First-principles data

When the band of the Si-O stretch of OH bonded to Si (mixed with the bend of OH bonded to Si; motion of the slab's own bonds; 5 modes per cell) at the reacting site before the step O-SiMe3* + MoO2Cl2 → O-MoO2Cl* + SiMe3Cl (earlier: SiMe3(NMe2) binds at O-H and loses NMe2 as HNMe2) on hydroxylated (101) face of α-cristobalite SiO2 with 4.9 OH nm⁻² present as single silanols (1.6 nm² cell) is calculated with r2SCAN+rVV10, the mean internuclear distance r of the bonds taking part in the stretch is 1.629 angstrom, the bond-projected interatomic force constant in Cartesian coordinates is 26.4 eV/Å² and the contrib. of named motion to band is 52 %.